[r²SCAN] TaW [Fd-3m], at 600 K (remark: metallic, and in good metals electrons carry most of the heat; by r2SCAN, their part is 100 W/(m K) at 300 K; the lattice part leaves out scattering by electrons, so may be too high): phonon thermal conductivity = 45 W/m-K, lattice thermal conductivity κ_pure of isotopically pure material = 47 W/m-K, κL at 100 nm grain size = 27 W/m-K, lattice thermal diffusivity = 18 mm²/s, isochoric heat capacity per unit volume = 2.44 MJ/(m³ K), heat-capacity-weighted phonon–phonon linewidth in per cent of frequency = 0.23
[HSE06 + spin-orbit coupling] As₂Ba₂Cd [Cmc2₁], hole-type charge carriers: thermoelectric power at 300 K and a carrier density of 1e+18 cm⁻³ = 403 uV/K, thermoelectric power at 300 K and a carrier density of 1e+19 cm⁻³ = 217 uV/K, thermoelectric power at 300 K and a carrier density of 1e+20 cm⁻³ = 96 uV/K, thermoelectric power at 300 K and a carrier density of 1e+21 cm⁻³ = 36 uV/K
[r2SCAN + spin-orbit coupling] triclinic Ca₂P₂O₇·2H₂O, free carriers (electrons): thermoelectric power at 600 K and a carrier density of 1e+18 cm⁻³ = -505 uV/K, thermoelectric power at 600 K and a carrier density of 1e+19 cm⁻³ = -309 uV/K, thermoelectric power at 600 K and a carrier density of 1e+20 cm⁻³ = -133 uV/K
[HSE06 + spin-orbit coupling] monoclinic Ba₂BiO₆Ta, free carriers (electrons): thermoelectric power at 300 K and a carrier density of 1e+18 cm⁻³ = -415 uV/K, thermoelectric power at 300 K and a carrier density of 1e+19 cm⁻³ = -228 uV/K, thermoelectric power at 300 K and a carrier density of 1e+20 cm⁻³ = -112 uV/K, thermoelectric power at 300 K and a carrier density of 1e+21 cm⁻³ = -49 uV/K
[r²SCAN] MnRhSiTi [F4̄3m]: mean vibrational wavenumber of the Ti sublattice = 278 cm⁻¹, mean vibrational wavenumber of the Mn sublattice = 254 cm⁻¹, mean vibrational wavenumber of the Rh sublattice = 194 cm⁻¹, mean vibrational wavenumber of the Si sublattice = 306 cm⁻¹
[r²SCAN] Cu₃S₃TaTe [R3m]: root-mean-square displacement of Cu along one axis at 298 K = 0.119 Å, root-mean-square displacement of Ta along one axis at 298 K = 0.078 Å, root-mean-square displacement of Te along one axis at 298 K = 0.099 Å, root-mean-square displacement of S along one axis at 298 K = 0.098 Å
[r2SCAN + spin-orbit coupling] Pb2PdBr6 [P21/c], electrons (remark: The undoped crystal's own electrons and holes change the coefficient by 10 μV/K or more up to 10¹⁸ per cm³ at 900 K, and the second set's often at heavier doping and lower temperature too. Those values hang on the gap, and on giving electrons and holes the same relaxation time. r2SCAN usually makes a gap too narrow. HSE06 gives these bands a gap of 2.34 eV): thermoelectric power at 600 K and a carrier density of 1e+18 cm⁻³ = -732 uV/K, thermoelectric power at 600 K and a carrier density of 1e+19 cm⁻³ = -533 uV/K, thermoelectric power at 600 K and a carrier density of 1e+20 cm⁻³ = -335 uV/K, thermoelectric power at 600 K and a carrier density of 1e+21 cm⁻³ = -135 uV/K
[HSE06 + spin-orbit coupling] AsBa₂MgSb [Cmc2₁], free carriers (electrons): thermoelectric power at 900 K and a carrier density of 1e+18 cm⁻³ = -550 uV/K, thermoelectric power at 900 K and a carrier density of 1e+19 cm⁻³ = -355 uV/K, thermoelectric power at 900 K and a carrier density of 1e+20 cm⁻³ = -180 uV/K, thermoelectric power at 900 K and a carrier density of 1e+21 cm⁻³ = -81 uV/K